Calculations on C12H8AuN5O3 in C2 with rVV10 yield a formation energy of -0.04 eV per atom.